DFT results

crystal	symmetry	case	functional	surface energy per unit area [J/m^2]
Ni2RhP	I-42m	(110) surface, no spin	r2SCAN	1.2